| Crystal | System | Theory | Remark | Shift of the vacuum level from the unmodified surface (against the potential deep in the slab) [eV] |
|---|---|---|---|---|
| fluorinated monoclinic ZrO$_{2}$(001) with a bridging F density of 7.5 nm⁻², after HF adsorption at 3.7 nm⁻² | cell area 1.07 nm² | rev-vdW-DF2//r²SCAN+rVV10 | - | 0.03 |
| HCl-dosed-and-adsorbed Si(100)(2×1)-H (one H atop each dimer atom, 5.1 HCl taken up per nm²) | cell area 1.18 nm² | HSE06//r²SCAN+rVV10 | a rebuilt layer, which a real surface needn't reach; r2SCAN+rVV10 missed its lab check on level shifts | 0.61 |
| initially bare wurtzite ZnO(10-10), after adsorbing 8.9 HBr per nm² | 1.34 nm² cell | r²SCAN+rVV10 | a rebuilt layer, which a real surface needn't reach | 1.34 |
| initially unpassivated, dimerized germanium (100) in the buckled p(2×2) structure, after adsorbing 1.6 chlorine atoms per nm² | cell area 1.28 nm² | rev-vdW-DF2//r²SCAN+rVV10 | r2SCAN+rVV10 missed its lab check on level shifts | 0.53 |
| (100)-(2×1) Si$_{0.5}$Ge$_{0.5}$ with a single H on each dimer atom, after trading 0.8 H per nm² for Cl | cell area 1.23 nm² | rev-vdW-DF2//r²SCAN+rVV10 | one random arrangement of the alloy; r2SCAN+rVV10 missed its lab check on level shifts | 0.18 |
| rearranged clean β-Ga$_{2}$O$_{3}$(010) + 7.3 adsorbed HBr per nm² | cell area 1.37 nm² | rev-vdW-DF2//r²SCAN+rVV10 | a rebuilt layer, which a real surface needn't reach | 0.28 |
| bixbyite-type Y$_{2}$O$_{3}$(111) with 0.5 HCl per nm² adsorbed on the clean surface | cell area 1.94 nm² | RPBE//r²SCAN+rVV10 | - | 0.06 |
| MgO(100) (initially clean) + 0.7 HF(ads) per nm² | cell area 1.41 nm² | r²SCAN+rVV10 | - | 0.52 |
| InP(110) (initially clean) + 4.1 HF(ads) per nm² | cell area 1.47 nm² | RPBE//r²SCAN+rVV10 | a rebuilt layer, which a real surface needn't reach; r2SCAN+rVV10 missed its lab check on level shifts | 0.19 |
| rearranged F-bearing amorphous SiO$_{2}$ surface at an adsorbed HF coverage of 1.4 nm⁻² | cell area 1.45 nm² | rev-vdW-DF2//r²SCAN+rVV10 | a rebuilt layer, which a real surface needn't reach; one patch of a glass that a learned potential made | -0.06 |
| HfO$_{2}$ (amorphous, initially bare) after O → S substitution at 0.8 nm⁻² | cell area 1.20 nm² | r²SCAN+rVV10 | one patch of a glass that a learned potential made | 0.07 |
| fluorinated bixbyite In2O3(111), with 3.4 bridging F per nm², after adsorbing 1.1 HF per nm² | 1.78 nm² cell | r²SCAN+rVV10 | a rebuilt layer, which a real surface needn't reach | -0.03 |
| InGaZnO$_{4}$ (amorphous, initially bare) after O → S substitution at 1.7 nm⁻² | cell area 1.16 nm² | HSE06//r²SCAN+rVV10 | one patch of a glass that a learned potential made | 0.10 |
| rearranged fluorinated rutile TiO$_{2}$(110) with F at terminal and bridging sites, after HF adsorption to a coverage of 7.0 nm⁻² | cell area 1.15 nm² | rev-vdW-DF2//r²SCAN+rVV10 | a rebuilt layer, which a real surface needn't reach; sensitive to the slab's thickness | -0.37 |
| 4H-SiC(0001), with one H on each top Si atom, after replacing 3.1 H per nm² by F | cell area 0.98 nm² | r²SCAN+rVV10 | on the hexagonally stacked one of this polytype's two terraces; this method missed its lab check on level shifts | 0.55 |
| AlN(10-10) (initially clean) + 3.2 HBr(ads) per nm² | cell area 0.93 nm² | RPBE//r²SCAN+rVV10 | - | 1.08 |
| (10-10)-oriented β-phase Si$_{3}$N$_{4}$ with 3 Cl in place of each of 4.5 N atoms per nm² of its originally bare surface | cell area 1.32 nm² | HSE06//r²SCAN+rVV10 | a rebuilt layer, which a real surface needn't reach | 0.12 |
| monolayer MoS$_{2}$ with 1.4 F per nm² adsorbed | cell area 1.40 nm² | r²SCAN+rVV10 | - | 0.22 |
| hydroxylated α-Al$_{2}$O$_{3}$(0001) (15.3 μ-OH nm⁻²) after F-for-OH substitution at 10.2 nm⁻² | cell area 1.37 nm² | RPBE//r²SCAN+rVV10 | - | 2.46 |
| a rearranged form of hydroxylated hexagonal La2O3(0001), with OH, after adsorbing 6.7 HCl per nm² | 1.20 nm² cell | RPBE//r²SCAN+rVV10 | a rebuilt layer, which a real surface needn't reach | 1.65 |